When a surface Rh atom (bonded to 9 Rh, and to Cl of the adsorbate; level with the adsorbate-free surface's top heavy atom; one of 6 alike) beside reacted WCl6 (split into Cl5W (on Rh) and Cl (on Rh)) on clean Rh(111) (1.01 nm⁻² coverage) is calculated with r2SCAN on r2SCAN+rVV10 geometries (remark: other products may be lower), the ground-state partial charge on Rh from Bader analysis is 0.10 e, the q_Bader(Rh) with the core hole (hole charge included) is -0.03 e and the spread of the Rh 3d5/2 initial-state shifts across like atoms (highest minus lowest) is 0.28 eV.